Simulation summary

orthorhombic Na2FeBr4 (Cmmm, No. 65) by hybrid DFT (HSE06) → cell parameter a 8.657 Å
orthorhombic ordered ScSe0.75S0.25 (Cmmm, No. 65) by DFT (LDA) → near-Fermi-level density of states (DOS, window half-width ≈ 0.4 eV) 0.523 states/eV per atom
HfTaFe4 (F-43m), neutral Ta vacancy, 24-atom cell by DFT (r2SCAN) (remark: doubtful) → net spin magnetization integrated over the cell 29.25 μB
orthorhombic SrHN (Cmcm, No. 63), (001)-oriented surface, film thickness 13.6 Å by DFT (r2SCAN) → E_vac − E_CBM 1.09 eV
TiPt2Al (P4/mmm), neutral Al-on-Ti antisite, under -1% of biaxial strain in the (001) plane, 48-atom cell by DFT-PBEsol → near-Fermi-level density of states (DOS, window half-width ≈ 0.4 eV) 0.655 states/eV per atom
monoclinic ordered Ga2.5Al1.5N3P (Cm, No. 8) by BEEF-vdW → near-Fermi-level density of states (DOS, window half-width ≈ 0.4 eV) 0.034 states/eV per atom
wurtz-stannite MgCu2SiSe4, W substitutional on Si, x_W = 25% by DD-r2SCANH → calculated largest energy gap near the Fermi level 1.826 eV, calculated energy gap between occupied and unoccupied states 1.826 eV, net spin magnetization integrated over the cell 2 μB, highest spin moment of any atom 1.300 μB
monoclinic La3Cu2Al3 (P2_1/m, No. 11) by DFT (r2SCAN) → near-Fermi-level density of states (DOS, window half-width ≈ 0.4 eV) 0.682 states/eV per atom
Ta4CoAl (P4/mcc), neutral O interstitial, 24-atom cell by r2SCAN+rVV10 → near-Fermi-level density of states (DOS, window half-width ≈ 0.4 eV) 0.729 states/eV per atom
hexagonal LaAuSn (P6_3mc, No. 186), (11-20)-oriented surface, film thickness 9.5 Å by HSE03 → work function φ 3.45 eV
hexagonal Th5Pb3 (P6_3/mcm, No. 193), Zr substitutional on Th (8-fold site), substitution level 1/20 by BEEF-vdW → near-Fermi-level density of states (DOS, window half-width ≈ 0.4 eV) 1.061 states/eV per atom
Y2RuCo, (110) film, about 7 Å thick, with Fe for the outermost Co by hybrid DFT (HSE06) → total magnetic moment per atom 0.60 Bohr magnetons per atom